Calculated properties

r2SCAN gives NaCl-type ZnO with 16.7% Na and 16.7% Al substitution on the cation sublattice (zero pressure, one Zn32Na8Al8O48 SQS) (remark: the same calculation in r2SCAN+rVV10 missed its lab check) an energy relative to the wurtzite phase of 60.4 meV per formula unit.
r2SCAN+rVV10 predicts that silicon-doped zinc blende Al0.75Sc0.25N, 18.8% of cation sites, with vacancy compensation on 6.25% of cation sites (zero pressure, one Al24Sc12Si9N48 SQS) (remark: not checked against measurements) has an energy relative to the wurtzite phase of 62.5 meV per formula unit.